formula; system; theory; remark; result
4H-SiC; fluorine–phosphorus defect pair (F_C–P_Si), 4H polytype, charge +1, spin 1/2, on the hexagonal site of Si and the quasi-cubic site of C, about C1 symmetry, nucleus: Si with 4 C at 1.88 to 1.89 Å, 2.94 Å from the atom with the most spin; DD-PBE0 on HSE06 geometries; the isotropic part lacks core polarization; "²⁹Si isotropic hyperfine coupling constant -36.4 MHz; axial component b of the ²⁹Si hyperfine tensor (A∥ = a + 2b) -2.38 MHz"
wurtzite GaN with Sc on 25% of the cation sites, with the dopants filling whole columns along c; stress-free, Ga36Sc12N48 cell, single domain; r²SCAN+rVV10; not checked against measurements; "elastic constant C11 303 GPa; elastic constant C12 143 GPa; elastic constant C13 118 GPa; elastic constant C33 286 GPa; elastic constant C44 81 GPa"